Relaxed structures from a DFT study of C on N's site at the perfect basal screw dislocation in AlN (P63mc)

They can include metastable forms and reference structures, such as a clean host or a free molecule. Learned potentials proposed many of the starting structures, and made any amorphous part.

The defect in the dipole's cell (Al288CN287, net moment 1 μB), relaxed in r2SCAN:
576
Lattice="16.2484 -14.9327 1.5532 16.1962 14.9327 -1.5536 0 0 12.4276" pbc="T T T"
N 22.728 7.164 -0.644
Al 10.131 7.765 -0.603
Al 20.935 7.765 -0.472
N 20.939 9.664 -0.454
Al 11.931 10.246 -0.458
N 20.929 4.705 -0.361
Al 11.943 5.284 -0.386
N 11.928 7.18 -0.441
N 17.327 7.181 -0.363
Al 15.533 7.769 -0.36
N 15.534 9.663 -0.364
Al 17.328 10.255 -0.357
N 15.539 4.69 -0.277
Al 17.33 5.286 -0.286
N 17.324 12.15 -0.29
Al 15.531 12.74 -0.269
N 11.928 2.191 -0.16
Al 20.902 2.809 -0.21
N 17.318 2.199 -0.11
Al 15.53 2.792 -0.126
N 15.558 -0.295 0.124
Al 17.344 0.301 0.101
N 20.951 -0.298 0.188
Al 11.958 0.289 0.163
N 3.775 2.2 0.181
Al 29.062 2.796 0.178
N 17.352 -2.782 0.292
Al 15.559 -2.193 0.269
Al 22.724 0.324 0.255
C 25.387 2.111 0.337
N 11.963 -2.798 0.361
Al 20.956 -2.196 0.384
N 10.2 -0.309 0.355
Al 10.177 -2.195 0.506
Al 7.443 2.789 0.516
N 10.164 -5.274 0.629
Al 22.757 -4.676 0.621
N 22.745 -2.777 0.59
N 7.441 4.685 0.579
Al 25.447 5.257 0.612
N 26.383 -5.269 0.922
Al 6.536 -4.675 0.937
N 9.215 7.173 0.935
Al 23.645 7.76 0.881
N 6.523 -2.775 0.963
Al 26.39 -2.191 1.032
N 23.658 4.674 1.002
Al 9.226 5.273 0.95
Al 23.608 2.766 1.145
N 20.023 7.186 1.099
Al 12.836 7.768 1.12
N 12.838 9.661 1.103
Al 20.027 10.252 1.116
N 28.177 -2.791 1.186
Al 4.732 -2.2 1.173
N 26.41 -0.289 1.166
N 9.179 2.187 1.237
N 12.848 4.688 1.195
Al 20.022 5.292 1.192
N 14.631 7.178 1.194
Al 18.228 7.771 1.181
N 18.231 9.666 1.188
Al 14.632 10.252 1.189
Al 6.482 0.324 1.304
N 18.231 4.697 1.276
Al 14.639 5.282 1.26
N 14.63 12.147 1.267
Al 18.227 12.739 1.271
N 4.721 -0.302 1.372
N 31.779 -0.295 1.428
Al 28.173 0.303 1.381
N 14.627 2.196 1.444
N 19.998 2.202 1.388
Al 12.839 2.793 1.379
Al 18.216 2.798 1.42
Al 1.12 0.301 1.456
N 14.654 -12.736 1.668
Al 18.243 -12.135 1.695
N 12.874 -0.302 1.732
N 18.25 -0.294 1.679
Al 14.652 0.296 1.659
Al 20.034 0.309 1.693
N 28.148 2.204 1.726
N 18.259 -10.236 1.839
N 14.66 -2.787 1.838
Al 18.254 -2.192 1.837
Al 4.684 2.806 1.776
N 12.875 -10.242 1.917
Al 14.667 -9.65 1.85
Al 20.05 -9.641 1.926
N 14.66 -7.754 1.915
Al 18.256 -7.162 1.93
N 18.258 -5.267 1.922
Al 14.661 -4.681 1.918
N 20.045 -2.784 1.937
Al 12.867 -2.198 1.886
Al 9.223 0.273 1.901
N 6.438 2.176 1.936
Al 26.377 2.857 1.94
N 20.05 -7.748 2.015
Al 12.866 -7.165 1.987
N 12.868 -5.273 2.001
Al 20.054 -4.68 1.994
N 23.708 -0.298 1.963
N 9.238 -2.78 2.105
N 26.386 4.724 2.136
Al 6.506 5.271 2.121
N 9.24 -7.769 2.174
Al 23.67 -7.169 2.232
N 23.676 -5.266 2.199
Al 9.249 -4.681 2.198
Al 23.672 -2.187 2.158
N 7.455 -5.268 2.465
Al 25.469 -4.676 2.459
N 25.458 -2.774 2.542
Al 7.455 -2.19 2.504
N 22.726 7.174 2.463
Al 10.132 7.765 2.504
N 10.157 4.683 2.551
Al 22.726 5.277 2.561
Al 20.932 7.769 2.635
Al 11.932 10.247 2.648
N 3.822 -2.784 2.726
N 7.502 -0.294 2.711
Al 25.432 0.304 2.726
N 20.929 4.706 2.748
Al 11.943 5.284 2.72
N 11.928 7.179 2.666
N 17.327 7.182 2.743
Al 15.532 7.769 2.747
N 15.534 9.664 2.742
N 20.938 9.667 2.653
Al 17.328 10.255 2.75
Al 29.086 -2.192 2.768
N 22.643 2.175 2.78
Al 10.153 2.797 2.778
N 15.538 4.69 2.83
Al 17.329 5.286 2.821
N 17.324 12.151 2.816
Al 15.531 12.74 2.837
N 29.091 -0.297 2.917
N 11.928 2.191 2.947
Al 20.892 2.808 2.909
N 2.026 -0.295 2.984
Al 3.808 0.309 2.973
Al 30.872 0.297 2.999
N 17.317 2.199 2.997
Al 15.529 2.792 2.981
N 17.344 -12.734 3.225
Al 15.557 -12.139 3.237
N 15.558 -0.295 3.23
Al 17.343 0.301 3.207
N 20.936 -0.304 3.299
Al 11.959 0.289 3.269
N 3.776 2.2 3.287
Al 29.068 2.799 3.288
N 15.567 -10.242 3.388
Al 17.358 -9.646 3.4
N 17.352 -2.782 3.398
Al 15.559 -2.193 3.375
Al 22.698 0.315 3.378
N 20.958 -10.228 3.479
Al 11.978 -9.636 3.501
N 17.355 -7.751 3.475
N 11.96 -7.745 3.55
Al 15.561 -7.163 3.47
N 15.562 -5.269 3.472
Al 17.356 -4.678 3.466
N 11.963 -2.799 3.468
Al 20.952 -2.2 3.492
N 10.2 -0.309 3.461
N 25.396 2.209 3.464
Al 20.96 -7.166 3.586
N 20.964 -5.268 3.565
Al 11.96 -4.691 3.563
Al 10.177 -2.195 3.613
Al 7.444 2.788 3.623
Al 10.158 -7.174 3.712
N 10.163 -5.274 3.735
Al 22.757 -4.674 3.728
N 22.743 -2.776 3.7
N 7.441 4.684 3.686
Al 25.444 5.287 3.731
N 22.754 -7.762 3.76
N 26.384 -5.27 4.028
Al 6.535 -4.673 4.043
N 9.215 7.172 4.042
Al 23.641 7.769 3.992
N 6.523 -2.774 4.069
Al 26.394 -2.186 4.139
N 23.66 4.692 4.103
Al 9.226 5.272 4.057
Al 23.663 2.792 4.191
N 20.022 7.187 4.207
Al 12.837 7.766 4.226
N 12.84 9.659 4.209
Al 20.026 10.253 4.223
N 28.181 -2.793 4.293
Al 4.732 -2.2 4.279
N 26.414 -0.3 4.275
N 9.179 2.187 4.343
N 12.848 4.688 4.302
Al 20.021 5.294 4.3
N 14.632 7.178 4.301
Al 18.227 7.772 4.289
N 18.23 9.667 4.295
Al 14.633 10.251 4.296
Al 6.482 0.323 4.41
N 18.23 4.697 4.383
Al 14.639 5.282 4.367
N 14.633 12.146 4.374
Al 18.227 12.739 4.378
N 4.721 -0.302 4.478
N 31.78 -0.295 4.534
Al 28.175 0.294 4.487
N 19.991 2.2 4.5
Al 12.839 2.793 4.486
Al 18.212 2.798 4.529
Al 1.121 0.301 4.562
N 14.626 2.196 4.551
N 14.656 -12.735 4.774
Al 18.244 -12.135 4.801
N 12.873 -0.302 4.838
N 18.245 -0.295 4.788
Al 14.652 0.296 4.766
Al 20.026 0.308 4.803
N 28.151 2.196 4.823
N 18.259 -10.236 4.945
N 14.66 -2.786 4.945
Al 18.252 -2.194 4.945
Al 4.684 2.806 4.883
N 12.88 -10.239 5.026
Al 14.67 -9.648 4.959
Al 20.05 -9.641 5.033
N 14.661 -7.753 5.023
Al 18.255 -7.162 5.037
N 18.257 -5.267 5.028
Al 14.661 -4.681 5.025
N 20.043 -2.785 5.045
Al 12.867 -2.198 4.993
Al 9.223 0.273 5.007
N 6.438 2.176 5.043
Al 26.378 2.809 5.009
N 20.05 -7.748 5.122
Al 12.867 -7.162 5.097
N 12.868 -5.271 5.11
Al 20.053 -4.681 5.101
N 23.716 -0.291 5.061
N 9.238 -2.779 5.211
N 26.382 4.694 5.231
Al 6.506 5.27 5.228
N 9.238 -7.75 5.287
Al 23.67 -7.17 5.338
N 23.677 -5.268 5.304
Al 9.249 -4.68 5.304
Al 23.675 -2.188 5.263
N 7.453 -5.262 5.573
Al 25.47 -4.678 5.565
N 25.459 -2.777 5.649
Al 7.455 -2.19 5.611
N 22.725 7.175 5.571
Al 10.132 7.763 5.61
N 10.157 4.683 5.658
Al 22.726 5.276 5.665
Al 20.932 7.77 5.743
N 3.822 -2.783 5.833
N 7.502 -0.294 5.818
Al 25.443 0.279 5.84
Al 11.943 5.283 5.827
N 11.929 7.179 5.772
N 15.535 9.663 5.849
N 20.937 9.668 5.76
Al 11.934 10.243 5.755
Al 29.088 -2.196 5.874
N 22.658 2.179 5.861
Al 10.153 2.797 5.885
N 15.538 4.69 5.937
N 20.93 4.705 5.854
Al 17.329 5.286 5.928
N 17.327 7.182 5.851
Al 15.533 7.768 5.854
Al 17.329 10.254 5.857
N 17.326 12.15 5.924
Al 15.533 12.739 5.943
N 29.096 -0.301 6.023
Al 20.904 2.807 6.009
N 2.027 -0.295 6.09
Al 3.808 0.309 6.08
Al 30.875 0.296 6.105
N 11.928 2.191 6.054
N 17.315 2.199 6.105
Al 15.528 2.792 6.089
N 17.346 -12.734 6.331
Al 15.559 -12.139 6.343
N 15.556 -0.295 6.338
Al 17.341 0.301 6.315
N 20.94 -0.303 6.402
Al 11.959 0.289 6.376
N 3.777 2.2 6.394
Al 29.068 2.795 6.387
N 15.569 -10.242 6.496
Al 17.359 -9.646 6.507
N 17.35 -2.782 6.506
Al 15.558 -2.193 6.483
Al 22.703 0.323 6.476
N 25.4 2.191 6.536
N 20.958 -10.229 6.586
Al 11.972 -9.644 6.606
N 17.355 -7.751 6.582
Al 15.561 -7.163 6.577
N 15.562 -5.269 6.58
Al 17.355 -4.678 6.574
N 11.963 -2.796 6.575
Al 20.953 -2.2 6.597
N 10.2 -0.309 6.569
N 11.957 -7.749 6.657
Al 20.96 -7.167 6.692
N 20.964 -5.269 6.671
Al 11.961 -4.688 6.671
Al 10.177 -2.195 6.72
Al 7.443 2.789 6.73
Al 10.159 -7.164 6.822
N 10.164 -5.267 6.844
Al 22.757 -4.676 6.832
N 22.744 -2.777 6.802
N 7.441 4.685 6.793
Al 25.448 5.278 6.828
N 22.754 -7.764 6.866
N 26.385 -5.272 7.134
N 9.216 7.172 7.149
Al 23.643 7.766 7.098
Al 6.535 -4.671 7.151
N 6.523 -2.773 7.177
Al 26.397 -2.196 7.245
N 23.664 4.687 7.205
Al 9.226 5.272 7.164
Al 23.669 2.788 7.28
N 20.023 7.186 7.314
Al 12.837 7.765 7.333
N 12.84 9.657 7.316
Al 20.026 10.253 7.331
N 28.184 -2.798 7.399
Al 4.732 -2.199 7.387
N 26.423 -0.311 7.381
N 12.848 4.688 7.409
Al 20.023 5.293 7.406
N 14.632 7.177 7.408
Al 18.228 7.771 7.396
N 18.231 9.666 7.402
Al 14.634 10.249 7.403
Al 6.482 0.324 7.518
N 9.178 2.187 7.451
N 18.231 4.697 7.489
Al 14.639 5.282 7.474
N 14.635 12.144 7.481
Al 18.227 12.739 7.486
N 4.72 -0.302 7.586
N 31.782 -0.296 7.64
Al 28.182 0.288 7.592
N 19.997 2.2 7.602
Al 12.839 2.793 7.593
Al 18.216 2.798 7.634
Al 1.122 0.3 7.669
N 14.626 2.196 7.659
N 14.657 -12.736 7.878
Al 18.246 -12.135 7.908
N 12.873 -0.302 7.946
N 18.246 -0.295 7.893
Al 14.652 0.296 7.874
Al 20.028 0.308 7.908
N 28.156 2.19 7.922
Al 4.684 2.806 7.99
N 12.879 -10.242 8.129
N 18.26 -10.236 8.052
Al 14.669 -9.649 8.064
Al 20.05 -9.641 8.139
N 14.661 -7.754 8.13
Al 18.256 -7.162 8.144
N 18.257 -5.267 8.135
Al 14.661 -4.682 8.133
N 14.66 -2.787 8.053
N 20.042 -2.786 8.149
Al 12.867 -2.197 8.101
Al 18.252 -2.194 8.051
Al 9.223 0.273 8.115
Al 26.383 2.803 8.089
N 20.05 -7.748 8.229
Al 12.866 -7.165 8.203
N 12.868 -5.273 8.217
Al 20.053 -4.682 8.207
N 23.72 -0.297 8.158
N 6.438 2.176 8.15
N 9.238 -2.778 8.319
N 26.385 4.687 8.328
Al 6.506 5.27 8.336
N 9.24 -7.756 8.391
Al 23.669 -7.173 8.444
N 23.676 -5.272 8.409
Al 9.249 -4.678 8.413
Al 23.675 -2.193 8.365
N 7.454 -5.264 8.68
Al 25.469 -4.684 8.67
Al 7.455 -2.189 8.719
N 22.727 7.171 8.677
Al 10.132 7.764 8.718
N 25.457 -2.786 8.752
N 10.157 4.684 8.766
Al 22.729 5.271 8.769
Al 20.933 7.768 8.849
N 3.822 -2.783 8.941
N 7.502 -0.294 8.926
Al 25.447 0.274 8.933
Al 11.943 5.283 8.935
N 11.929 7.179 8.88
N 20.938 9.666 8.867
Al 11.935 10.24 8.863
Al 29.091 -2.2 8.98
N 22.662 2.173 8.963
Al 10.153 2.797 8.992
N 15.539 4.69 9.044
N 20.932 4.703 8.96
Al 17.33 5.286 9.035
N 17.327 7.181 8.958
Al 15.533 7.768 8.961
N 15.534 9.663 8.957
Al 17.328 10.254 8.964
N 17.325 12.15 9.031
N 29.101 -0.306 9.129
Al 20.908 2.805 9.113
Al 15.532 12.739 9.052
N 2.026 -0.295 9.198
Al 3.808 0.309 9.188
Al 30.878 0.295 9.211
N 11.928 2.191 9.161
N 17.317 2.199 9.211
Al 15.529 2.792 9.195
N 17.348 -12.734 9.437
Al 15.563 -12.14 9.447
N 15.558 -0.295 9.445
Al 17.343 0.301 9.422
N 20.939 -0.305 9.505
Al 11.958 0.289 9.484
N 3.776 2.2 9.502
Al 29.079 2.793 9.484
N 15.569 -10.242 9.601
Al 17.359 -9.646 9.613
N 17.352 -2.782 9.613
Al 15.559 -2.193 9.59
Al 22.702 0.314 9.573
N 25.409 2.185 9.613
N 20.958 -10.229 9.693
Al 11.973 -9.647 9.71
N 17.356 -7.751 9.69
Al 15.561 -7.163 9.684
N 15.562 -5.269 9.687
Al 17.356 -4.678 9.681
N 11.963 -2.798 9.682
Al 20.952 -2.203 9.702
N 10.2 -0.309 9.676
N 11.957 -7.752 9.763
Al 20.959 -7.168 9.8
N 20.962 -5.271 9.778
Al 11.961 -4.69 9.778
Al 10.177 -2.194 9.828
Al 7.443 2.789 9.837
Al 10.159 -7.169 9.928
Al 22.755 -4.682 9.936
N 22.74 -2.787 9.901
N 7.441 4.685 9.9
Al 25.45 5.267 9.931
N 22.754 -7.763 9.974
N 10.164 -5.271 9.951
N 26.385 -5.27 10.243
Al 23.644 7.76 10.205
Al 6.536 -4.673 10.258
N 6.523 -2.774 10.285
Al 26.399 -2.209 10.342
N 23.666 4.681 10.31
Al 9.226 5.273 10.271
N 9.215 7.173 10.256
Al 23.679 2.783 10.379
N 20.023 7.185 10.42
Al 12.837 7.766 10.441
N 12.839 9.659 10.426
Al 20.027 10.252 10.438
N 28.187 -2.801 10.506
Al 4.732 -2.2 10.494
N 26.428 -0.329 10.467
N 12.848 4.688 10.516
Al 20.024 5.292 10.512
N 14.632 7.178 10.515
Al 18.228 7.771 10.503
N 18.231 9.666 10.509
Al 14.633 10.25 10.51
Al 6.482 0.323 10.625
N 9.178 2.187 10.558
N 18.232 4.696 10.596
Al 14.639 5.282 10.581
N 14.631 12.145 10.589
Al 18.227 12.739 10.593
N 4.72 -0.302 10.693
N 31.779 -0.296 10.75
Al 28.186 0.28 10.696
N 19.998 2.199 10.706
Al 12.839 2.793 10.7
Al 18.217 2.797 10.74
Al 1.12 0.3 10.778
N 14.627 2.196 10.765
N 14.665 -12.738 10.981
Al 18.244 -12.135 11.016
N 18.25 -0.295 11.001
Al 14.652 0.296 10.98
Al 20.034 0.307 11.015
N 28.189 2.179 11.018
N 12.874 -0.302 11.053
Al 4.683 2.806 11.098
N 12.879 -10.245 11.234
N 18.259 -10.237 11.159
Al 14.669 -9.65 11.171
Al 20.05 -9.642 11.247
N 14.66 -7.754 11.237
N 18.258 -5.266 11.243
Al 14.66 -4.682 11.239
N 14.66 -2.787 11.159
Al 12.867 -2.198 11.207
Al 18.254 -2.193 11.158
N 23.695 -0.319 11.246
Al 9.223 0.273 11.222
Al 26.427 2.768 11.172
N 20.05 -7.749 11.336
Al 12.865 -7.167 11.31
Al 18.256 -7.162 11.251
N 12.867 -5.275 11.323
Al 20.054 -4.68 11.315
N 20.046 -2.784 11.258
N 6.437 2.176 11.257
N 9.238 -2.78 11.426
N 26.383 4.668 11.43
Al 6.506 5.271 11.442
N 9.242 -7.764 11.496
N 23.676 -5.266 11.518
Al 9.248 -4.68 11.52
Al 23.663 -2.206 11.466
Al 23.669 -7.17 11.553
N 7.455 -5.268 11.787
Al 25.469 -4.678 11.78
Al 7.455 -2.19 11.826
N 25.457 -2.773 11.861
N 10.157 4.684 11.872
Al 22.731 5.261 11.878
N 3.822 -2.784 12.048
N 7.502 -0.294 12.033
Al 25.419 0.217 11.987
Al 29.087 -2.197 12.09
N 22.661 2.186 12.077
Al 10.153 2.798 12.099
N 29.092 -0.302 12.243
N 2.026 -0.295 12.305
Al 3.808 0.309 12.295
Al 30.871 0.296 12.321
N 17.345 -12.734 12.546
Al 15.557 -12.141 12.557
N 15.567 -10.243 12.709
Al 17.358 -9.647 12.72
N 20.958 -10.228 12.8
Al 11.971 -9.652 12.816
N 17.355 -7.752 12.796
Al 15.561 -7.164 12.79
N 15.562 -5.269 12.793
Al 17.356 -4.678 12.787
N 11.956 -7.756 12.87
Al 20.96 -7.166 12.907
N 20.964 -5.269 12.886
Al 11.96 -4.69 12.884
Al 10.158 -7.173 13.034
N 22.754 -7.762 13.081
